First-principles data

a collision-limit estimate on r2SCAN-D4//PBE0-D3(BJ) run on gas-phase reaction WOI4 → WOI3 + I (remark: not checked against measurements) finished: log10 of an upper bound on the high-pressure rate constant in s⁻¹ (200 °C) = 3.5, log10 of an upper bound on the high-pressure rate constant in s⁻¹ (300 °C) = 6.0, log10 of an upper bound on the high-pressure rate constant in s⁻¹ (400 °C) = 7.7
a collision-limit estimate on CCSD(T)//PBE0-D3(BJ) run on the gas-phase reaction AlCl3(PMe3) → AlCl3 + PMe3 (remark: not checked against measurements) finished: log10 of an upper bound on the high-pressure rate constant in s⁻¹ (200 °C) = 2.2, log10 of an upper bound on the high-pressure rate constant in s⁻¹ (300 °C) = 5.0, log10 of an upper bound on the high-pressure rate constant in s⁻¹ (400 °C) = 7.0
a collision-limit estimate on ωB97M(2)//PBE0-D3(BJ) run on gas-phase reaction AlCl3(NH3) → AlCl3 + NH3 (remark: not checked against measurements) finished: log10 of an upper bound on the high-pressure rate constant in s⁻¹ (200 °C) = 0.1, log10 of an upper bound on the high-pressure rate constant in s⁻¹ (300 °C) = 3.1, log10 of an upper bound on the high-pressure rate constant in s⁻¹ (400 °C) = 5.2